Simulation summary

Calculations on an inhibitor layer of acetic acid (bound by AcOH → C2H3O2* + ½ H2) on clean (111) surface of platinum (1.67 nm² surface unit cell, packing density 0.6 molecules/nm²) with r2SCAN+rVV10 yield an average O-Pt bond length to the surface of 2.07 Å, a Bader charge of the largest adsorbed moiety of a molecule, averaged over the molecules of -0.41 e and a μ_cell(inhibited) − μ_cell(uninhibited), positive for the positive end outward of 0.47 e Å.